Formula & Symmetry & Case & lab value & Theory & Remark & Result \\
\hline
BaSrFeTaO$_6$ & F$\bar{4}$3m & - & - & AK13 & not the ground state & largest atomic spin magnetic moment 4.135 Bohr magnetons \\
Pt$_3$Se$_4$Te$_2$ & P$\bar{3}$m1 & - & - & rVV10 & - & lowest q = 0 optical phonon frequency ν$_{opt}$ (minus sign if imaginary) 25.03 1/cm \\
ordered Hf$_{0.5}$Zr$_{0.5}$O$_2$ & I$\bar{4}$m2 & - & - & mBEEF & - & V/N 14.0 Å³/atom \\
Mg$_2$Zn$_3$S$_4$Te & R3m & -0.75% biaxial strain in the (0001) plane & - & HSE & - & calculated E$_{gap}$ 1.11 eV \\
Ga$_2$Al$_2$As$_3$Sb & Fmm2 & - & - & DFT-LDA & - & enthalpy of formation -0.34 eV per atom \\
calcite-type SrCO$_3$ & - & - & SrCO3 (Pnma): formation enthalpy -1220.1 kJ/mol, or -2.5291 eV/atom (298 K) & MACE-MPA-0 (machine-learned potential) & - & enthalpy of formation -2.44 eV per atom \\
Cd$_4$Sn$_2$SeTe$_5$ & P3m1 & - & - & MACE-MPA-0 (machine-learned potential) & - & enthalpy of formation -0.34 eV per atom \\
LiAlS$_2$O$_8$ & C2/m & - & - & r²SCAN & - & enthalpy of formation -2.01 eV per atom \\
Mo$_4$ZnGaC$_2$ (molybdenum zinc gallium carbide) & P$\bar{6}$m2 & - & - & r²SCAN & - & unit-cell edge length a 3.040 Å; c 13.19 Å; D$_{calc}$ 8.545 g/cm3; mean NN distance 2.268 Å \\
Ta8CoSi3 & P422 & - & - & GGA-PBEsol & - & DOS within ~0.4 eV of E$_F$ 0.667 states/eV per atom; Hill-averaged shear modulus G$_H$ 128.3 GPa; Young's modulus (Voigt–Reuss–Hill average) 324.4 GPa; maximum zone-centre phonon frequency ω$_{max}$ of the modelled cell 444.5 1/cm; E$_{mix}$ (ref. Ta$_2$Si and Ta$_2$Co, both I4/mcm) -26.45 meV atom⁻¹; ν$_H$ 0.264 \\
pyrite-type PtN$_2$ & - & -1.5% uniaxial strain along [001] & - & sX-LDA & - & calculated E$_{gap}$ 1.83 eV \\
HfV$_2$C$_2$ (hafnium vanadium carbide) & Immm & - & - & GGA-PBEsol & without LO-TO splitting & highest-frequency Γ mode without LO–TO splitting 711 1/cm \\
TaNb$_2$RuN$_4$ (tantalum niobium ruthenium nitride) & Pmm2 & - & - & GGA-PBEsol & - & V/N 10.4 Å³/atom \\
LiZrBi & P4/nmm & - & - & WC & - & DOS within ~0.2 eV of E$_F$ 0.965 states/eV per atom \\
Ag$_2$CuBiO$_4$ (silver copper bismuth oxide) & P1 & - & - & GGA-PBEsol & - & enthalpy of formation -0.40 eV per atom \\
L1₂-ordered Pt$_3$Ag & - & - & - & HSEsol & without LO-TO splitting & highest-frequency Γ mode without LO–TO splitting 211 1/cm \\